{"formula": "Au₃CuIn", "case": "(100) slab, ca. 8 Å thick, in the ordered crystal's own setting, outermost In sites occupied by Sn", "xc": "DFT-PBEsol", "vacuum work function [eV]": 4.7}